Simulation summary

We ran r²SCAN on an O atom (bonded to 3 Zn; to 4 Zn without the defect; 2.67 Å from the defect) at an O vacancy holding one H (charge +1; as H on metal; the missing O was bonded to 4 Zn; nearest metals Zn at 1.9 Å, Zn at 2.0 Å, Zn at 2.0 Å, Zn at 2.4 Å and Zn at 3.1 Å) in amorphous Ga-Zn oxide (Ga:Zn = 1:5) (remark: not checked against measurements; a learned potential made the glass; without the cell's charged background, about 0.2 eV higher per unit of positive charge; with the core hole its sign may differ) and found that its initial-state O 1s binding-energy shift (relative to its element's mean in the defect-free film) is 0.10 eV and its initial-state O 1s binding-energy shift (relative to the same atom without the defect) is -0.06 eV.
We ran RPBE on r2SCAN+rVV10 geometries on ferroelectric orthorhombic (Pca2_1) Hf0.5Zr0.5O2(111) sandwiched between short-circuited Ir(111) electrodes (6 cation planes thick, ordered alloy, fcc Ir strained to fit the film, abrupt single-domain model, polarization counted from cubic fluorite, polarized from bottom to top, with one O vacancy just under cation plane 2 from the bottom (by its place in the cubic fluorite), on a site that is fourfold in the bulk, one per 45 Å², neutral cell) (remark: not checked against measurements; includes a local reversal of the film's polarization) and found that its vacancy formation energy (relative to O2 at 0 K, uncorrected) is 3.65 eV.
When F at the (11-23)[1-100] symmetric tilt boundary in hexagonal close-packed Ru (substituting for Ru, 3.63 solute atoms per nm²) is calculated with LAK + Landauer transport (remark: the same calculation in r2SCAN missed its lab check on pure metals' clean boundaries; the solute changed the boundary's structure; may not be converged), the specific resistance added to the clean boundary's is 0.167 fΩ m², the specific resistance is 0.824 fΩ m², the mean electron reflection probability is 59.0 % and the Landauer conductance per area is 0.7160 ×10¹⁵ S/m².
When a C atom (bonded to H and 2 C; one of 6 alike) of intact adsorbed Mg(EtCp)2 on hydroxylated α-Al2O3(0001) termination with 15.3 μ-OH/nm² (coverage 0.73 per nm²) is calculated with r2SCAN+rVV10 (remark: partly dissociated, with a bond stretched by over 18%), the bond length C-H is 1.08 Å, the shortest bond length C-C is 1.40 Å, the longest bond length C-C is 1.42 Å and the height above the adsorbate-free surface's top heavy atom is 2.8 Å.